FeAu [R-3m], FM state
functional: r2SCAN
formation energy: 0.2 eV/atom